[harmonic transition-state theory on RPBE//rev-vdW-DF2] CH3CH(CH3)CH(CH3)CH3(ads) → CH3CH(CH3)C(CH3)CH3(ads) + H(ads) on the Ru(10-15) surface (remark: the reactant is unbound in this method, so this means little): log10 of the forward rate constant in s⁻¹ at 200 °C = 5.3, log10 of the forward rate constant in s⁻¹ at 300 °C = 6.5, log10 of the forward rate constant in s⁻¹ at 400 °C = 7.4
[harmonic transition-state theory on RPBE//rev-vdW-DF2] CH3C* → CH3* + C* on Mo(110): log10 of the forward rate constant in s⁻¹ at 200 °C = -4.9, log10 of the forward rate constant in s⁻¹ at 300 °C = -1.9, log10 of the forward rate constant in s⁻¹ at 400 °C = 0.3, lg(k_rev/s⁻¹) at 300 °C, site-normalised, unit coverages = 0.4
[harmonic transition-state theory on rev-vdW-DF2] reaction Ir(acac)(CO)2* → Ir(CO)2* + acac* on Ir(111) precovered with 2.5 acac per nm², 1.61 nm² cell, acac: acetylacetonate (remark: this method missed its lab check on clean surfaces' barriers; DFT didn't follow the whole path; may be too fast, as any rise to the separated fragments isn't counted): log10 of the forward rate constant in s⁻¹ at 200 °C = 0.3, log10 of the forward rate constant in s⁻¹ at 300 °C = 2.4, log10 of the forward rate constant in s⁻¹ at 400 °C = 3.9, log₁₀ of the reaction probability per gas-surface collision at 300 °C, without blocking by the layer = -5.0
[harmonic transition-state theory on rev-vdW-DF2] the reaction Rh(CH2CHCH2)3* → Rh(CH2CHCH2)2* + CH2CHCH2* on Rh(111) precovered with 12.7 H per nm², 1.57 nm² cell (remark: this method missed its lab check on clean surfaces' barriers; DFT didn't follow the whole path; may be too fast, as any rise to the separated fragments isn't counted): log10 of the forward rate constant in s⁻¹ at 200 °C = 10.2, log10 of the forward rate constant in s⁻¹ at 300 °C = 10.6, log10 of the forward rate constant in s⁻¹ at 400 °C = 10.9